DFT results

crystal; space group; theory; remark; E_form [eV atom⁻¹]
LaAuCu2; R3m; optPBE-vdW; doubtful: it includes the strain energy of another functional's geometry; -0.39
ordered Mg0.25Hg0.25Zn0.5Te0.5Se0.5; P1; PBEsol; -; -0.55
Ir4CoRu4; Imm2; HSE06; doubtful: it includes the strain energy of another functional's geometry; 0.12
Ca2BiAsO6; Cmc21; OFR2; -; -2.16
ordered Cs0.5Rb0.5CdSb0.5As0.5; Imm2; HSE06; -; -0.47
SrRuFeGe2; I-4m2; r²SCAN; doubtful: it includes the strain energy of another functional's geometry; -0.39
BaGe7P12; R-3; HSE06; -; -0.21
ordered NbMnNiAl0.75Ga0.25; P-43m; r²SCAN-L; doubtful: it includes the strain energy of another functional's geometry; -0.26